DFT results

Formula; Space group; Functional; Nearest neighbours (Cu–Sb) [Å]; Nearest neighbours (Au–Sb) [Å]; Nearest neighbours (Sr–Sb) [Å]
Sr2Cu3AuSb4; P-4m2, #115; DFT-r2SCAN; 2.56; 2.75; 3.46